A neutral vacancy on the Al sublattice (site 2 of 2) in BaAl4O7 in C2/c, No. 15 (supercell size: 48 atoms) was studied in r2SCAN meta-GGA, where its cell spin magnetic moment equals 3 μ_B and its maximum spin magnetic moment on a single atom equals 0.740 μ_B.
Within BEEF-vdW, substitutional B on the O site (5-fold site) in Ca5Ir3O12 in P-62m, No. 189 (substituted fraction x = 1/24) (remark: doubtful: the average over energy may be far from the value at the Fermi level itself, and can even change the other way) is found to have an electronic density of states near the Fermi level (within about 0.4 eV) of 0.546 states/eV per atom.
Within DFT (PBEsol), a (010) slab of Cu2HgGeSSe3 in Cm, No. 8 (thickness t = 12.1 Å) is found to have an ionization potential (IP) of 5.3 eV.
Within rMS-RPBEl, substitutional Ir on the Co site in Heusler TiCo2Al (substituted fraction x = 1/16) is found to have an electronic density of states near the Fermi level (within about 0.4 eV) of 0.339 states/eV per atom, a spin polarisation near the Fermi level of 95.34 %, a cell spin magnetic moment of 8 μ_B and a maximum spin magnetic moment on a single atom of 0.835 μ_B.